MACE-MPA-0 (machine-learned potential) run on V4In2CN (P-3m1) finished: Voigt–Reuss–Hill shear modulus = 62.96 GPa, polycrystalline Young's modulus (Hill) = 164.1 GPa, C11 = 238.7 GPa, C12 = 90.56 GPa, C13 = 82.31 GPa, C33 = 265.3 GPa
SevenNet-l3i5 (machine-learned potential) run on Sr8Ir4CoPt3 (R3m) finished: Voigt–Reuss–Hill shear modulus = 5.26 GPa, polycrystalline Young's modulus (Hill) = 14.33 GPa, C11 = 73.56 GPa, C12 = 50.55 GPa, C13 = 2.22 GPa, C33 = 5.39 GPa
Stillinger-Weber (force field) run on Hg4S3Te (Pmn21) finished: Voigt–Reuss–Hill shear modulus = 21.06 GPa, polycrystalline Young's modulus (Hill) = 56.64 GPa, largest normal-mode wavenumber at the simulation cell's Brillouin-zone center = 345.5 1/cm, VRH Poisson's ratio = 0.345, aggregate compressional wave velocity VP = 3.357 km s⁻¹, shear sound speed (polycrystalline) = 1.635 km s⁻¹
SevenNet-l3i5 (machine-learned potential) run on YSc2Ti3Pt3 (Amm2) finished: Voigt–Reuss–Hill shear modulus = 19.30 GPa, polycrystalline Young's modulus (Hill) = 54.74 GPa, largest normal-mode wavenumber at the simulation cell's Brillouin-zone center = 237.3 1/cm, enthalpy of mixing ΔH_mix from the P-62m end members ScTiPt and YTiPt = 3.396 meV/atom, VRH Poisson's ratio = 0.418, aggregate compressional wave velocity VP = 3.999 km s⁻¹
PET-OMat-S (machine-learned potential) run on Mn4Rh4Co3IrSi4 (P-43m) finished: Voigt–Reuss–Hill shear modulus = 74.62 GPa, polycrystalline Young's modulus (Hill) = 199.7 GPa, largest normal-mode wavenumber at the simulation cell's Brillouin-zone center = 364.0 1/cm, enthalpy of mixing ΔH_mix from the F-43m end members MnRhCoSi and MnRhIrSi = -4.135 meV/atom, VRH Poisson's ratio = 0.338, aggregate compressional wave velocity VP = 5.783 km s⁻¹
PBEsol run on Cd2HgS2Se (Imm2) finished: Voigt–Reuss–Hill shear modulus = 16.15 GPa, polycrystalline Young's modulus (Hill) = 44.31 GPa, VRH Poisson's ratio = 0.372, aggregate compressional wave velocity VP = 3.621 km s⁻¹, shear sound speed (polycrystalline) = 1.634 km s⁻¹
PET-OMAD-S (machine-learned potential) run on Ta3WAl12 (Immm) finished: Voigt–Reuss–Hill shear modulus = 80.30 GPa, polycrystalline Young's modulus (Hill) = 200.5 GPa, largest normal-mode wavenumber at the simulation cell's Brillouin-zone center = 394.8 1/cm, enthalpy of mixing ΔH_mix from the I4/mmm end members TaAl3 and WAl3 = -3.002 meV/atom, VRH Poisson's ratio = 0.249, aggregate compressional wave velocity VP = 5.813 km s⁻¹
SevenNet-l3i5 (machine-learned potential) run on Nb2RuTe4 (C2/m) finished: Voigt–Reuss–Hill shear modulus = 29.70 GPa, polycrystalline Young's modulus (Hill) = 79.25 GPa, VRH Poisson's ratio = 0.334, aggregate compressional wave velocity VP = 3.848 km s⁻¹, shear sound speed (polycrystalline) = 1.921 km s⁻¹, Debye characteristic temperature from elastic data = 224.0 K